DFT results

Formula; Space group; Method; Result
tetragonal intermetallic Zr3Co2Al5; P4/mbm, No. 127; DFT (r2SCAN); "Zr-4d N(EF) per eV per Zr atom 0.74; Co-3d N(EF) per eV per Co atom 0.62; Al-3p N(EF) per eV per Al atom 0.17"
orthorhombic intermetallic La4NiRh3; Pmm2, No. 25; DFT (r2SCAN); "La-5d N(EF) per eV per La atom 0.45; La-4f N(EF) per eV per La atom 0.046; Ni-3d N(EF) per eV per Ni atom 0.19; Rh-4d N(EF) per eV per Rh atom 0.14"
tetragonal Ru3FeLa4As4O4; P-4m2, No. 115; DFT (r2SCAN); O-2p N(EF) per eV per O atom 0.007
PuSn3; Pm-3m; DFT (r2SCAN); "Pu-6d N(EF) per eV per Pu atom 0.32; Pu-5f N(EF) per eV per Pu atom 2.32; Sn-5s N(EF) per eV per Sn atom 0.056; Sn-5p N(EF) per eV per Sn atom 0.28"
rhombohedral intermetallic Hf4Co3Ni; R-3m, No. 166; DFT (r2SCAN); "Hf-5d N(EF) per eV per Hf atom 0.64; Co-3d N(EF) per eV per Co atom 0.28; Ni-3d N(EF) per eV per Ni atom 0.55"
orthorhombic intermetallic Ba2Ni3Ga5; Ibam, No. 72; DFT (r2SCAN); "Ba-5d N(EF) per eV per Ba atom 0.48; Ni-3d N(EF) per eV per Ni atom 0.60; Ga-4s N(EF) per eV per Ga atom 0.049; Ga-4p N(EF) per eV per Ga atom 0.43"
hexagonal intermetallic LaIr2Zn3; P6/mmm, No. 191; DFT (r2SCAN); "La-5d N(EF) per eV per La atom 0.49; La-4f N(EF) per eV per La atom 0.055; Ir-5d N(EF) per eV per Ir atom 0.36; Zn-3d N(EF) per eV per Zn atom 0.015"
hexagonal intermetallic La6AuAl2; P-62m, No. 189; DFT (r2SCAN); "La-5d N(EF) per eV per La atom 1.16; La-4f N(EF) per eV per La atom 0.14; Au-5d N(EF) per eV per Au atom 0.060; Al-3p N(EF) per eV per Al atom 0.80"